First-principles data

| crystal | system | functional | remark | transition-state energy relative to the separated reactants [eV] | activation barrier from the adsorbed state [eV] |
|---|---|---|---|---|---|
| methylated amorphous SiO2 (a model of SiOCH), with 2.8 Si-CH3 and 1.4 OH per nm² | reaction O-[C4H12NSi]* + Ru(dmpd)2 → O-Ru(dmpd)* + [C4H12NSi]dmpd (Ru(dmpd)2 = bis(2,4-dimethylpentadienyl)ruthenium) at a full inhibitor layer of bis(dimethylamino)dimethylsilane (bound by SiMe2(NMe2)2 + H* → SiC4H12N* + C2H7N; 0.7 per nm²), 1.45 nm² cell | ωB97M-V//r2SCAN+rVV10 | not checked against measurements; from a constrained structure, not a true saddle; one patch of a glass that a learned potential made; the slab may have a lower form | 4.22 | 5.06 |